| Compound | Symmetry | Case | Theory | Result |
|---|---|---|---|---|
| Sn2Se3 | #62 | (101) slab, outermost layer Sn, subsurface a half-occupied layer of Se and Se, from the bulk band edges | HSE06 | ionization potential 4.90 eV |
| Ca4Ag3Bi | #166 | (10-11) slab, outermost layer Ag, subsurface Ca | r²SCAN | work function 2.86 eV |